Calculated properties

[BLYP] rock-salt CaSe [Fm-3m, cubic]: highest phonon at Γ with LO-TO splitting = 246 cm⁻¹, LO phonon at Γ = 246 cm⁻¹ [lab value: zone-centre LO phonon 220 cm⁻¹]